Simulation summary

Calculations on Si2H6 on the (110) surface of molybdenum precovered with 10.7 fluorine atoms per nm² (cell cross-section 1.12 nm^2) with rev-vdW-DF2 (remark: the layer rearranges into a higher form than its reference, and a lower one may exist; an adsorbed state may be short-lived; it may split as it lands; the layer has a lower arrangement that the search missed) yield a shortest interfacial Si–Mo bond, adsorbate Si to surface Mo of 3.08 angstrom, a shortest interfacial H–Mo bond, adsorbate H to surface Mo of 1.91 angstrom, a longest silicon-hydrogen bond length in the adsorbate of 1.60 angstrom and a Si-Si bond length of the adsorbed species of 2.35 angstrom.